Computed values

orthorhombic ScHOSe [Cmc21] / HSE06+D3 / density: 3.419 g cm⁻³ / nearest-neighbor distance averaged over all atoms: 1.767 Å / length of lattice vector a: 3.621 Å / length of lattice vector b: 19.15 Å / lattice parameter c: 3.949 Å / average nearest-neighbor distance at the 4-coordinate O site: 2.123 Å
cubic Ta3Sn [Pm-3n], -2% isotropic strain within the (110) plane / DFT-r2SCAN / density: 14.99 g cm⁻³ / nearest-neighbor distance averaged over all atoms: 2.696 Å / smallest first-neighbour distance of tin: 2.924 Å / longest Sn–X distance (X = first-shell neighbor): 2.967 Å / strain along the (110) plane normal: 2.599 %
tetragonal Zr5Mn3 [P4/mmm] / DFT-r2SCAN / density: 7.219 g cm⁻³ / nearest-neighbor distance averaged over all atoms: 2.725 Å / length of lattice vector a: 3.217 Å / lattice parameter c: 13.80 Å / average Zr-site bond length (first coordination sphere): 3.067 Å
hexagonal ScGe3 [P63/mmc] / DFT-PBEsol / density: 6.084 g cm⁻³ / nearest-neighbor distance averaged over all atoms: 2.794 Å / length of lattice vector a: 5.654 Å / lattice parameter c: 5.183 Å / average nearest-neighbor distance at the 12-coordinate Sc site: 2.951 Å
rhombohedral Ni7Co [R-3m] / DFT-PBEsol / density: 9.293 g cm⁻³ / nearest-neighbor distance averaged over all atoms: 2.386 Å / length of lattice vector a: 3.901 Å / lattice parameter c: 19.11 Å / average nearest-neighbor distance at the 8-coordinate Ni site: 2.388 Å
cubic Mo2AuSe4 [Fd-3m] / DFT-r2SCAN (remark: not the ground state) / density: 7.227 g cm⁻³ / nearest-neighbor distance averaged over all atoms: 2.574 Å / length of lattice vector a: 10.90 Å / average nearest-neighbor distance at the 6-coordinate Mo site: 2.617 Å
monoclinic ordered Ba0.5Sr0.25Ca0.25Se0.75S0.25 [C2/m], C2/m configuration, 50% heteroatomic pairs / DFT-HSE06 / density: 4.412 g cm⁻³ / nearest-neighbor distance averaged over all atoms: 3.102 Å / length of lattice vector a: 15.45 Å / length of lattice vector b: 8.944 Å / lattice parameter c: 8.955 Å / interaxial angle β in the conventional cell: 125.3 degrees
RhCo7 [Fm-3m], +3% biaxial strain in the (001) plane / DFT-PBEsol / density: 9.593 g cm⁻³ / nearest-neighbor distance averaged over all atoms: 2.483 Å / smallest first-neighbour distance of rhodium: 2.483 Å / longest Rh–X distance (X = first-shell neighbor): 2.565 Å / strain along the (001) plane normal: -3.739 %